Calculated properties

[HSE06 hybrid DFT] VP3O9 in Cc: calculated energy band gap = 3.41 eV
[r2SCAN meta-GGA] tetragonal Sc₂Mg₂PdPt₂Zn in P4̄m2: electron occupation of the 3d subshell per scandium atom = 2.0, Sc 3d-band center vs. EF (occupied states) = -2.52 eV, electron occupation of the 4d subshell per palladium atom = 9.4, Pd 4d-band center vs. EF (occupied states) = -3.42 eV, electron occupation of the 5d subshell per platinum atom = 9.2, Pt 5d-band center vs. EF (occupied states) = -3.57 eV
[r2SCAN meta-GGA] orthorhombic gold scandium oxide AuScO₃ in Cmmm: electron effective mass along b = 2.3 m_e, me*[100] = 4.2 m_e, electron m* (∥ c) = 5.7 m_e
[r2SCAN+U] trigonal nickel gold gallium oxide NiAu₂GaO₄ in P3̄m1: d ln M/d ln V = 0.54, hydrostatic bulk modulus = 167 GPa